Task: estimate the rev-vdW-DF2 on r2SCAN+rVV10 geometries result for lone lead atom on a free-standing one-layer 1T-HfSe$_2$ membrane with two Se vacancies, one in each face and as near each other as possible (remark: the same calculation in r2SCAN+rVV10 missed its lab check; the empty opening is metastable).
Answer: E$_b$ at the lowest-energy site, relative to the free atom (positive = bound) 2.92 eV and energy change from an adatom on the pristine sheet to the most stable site -0.74 eV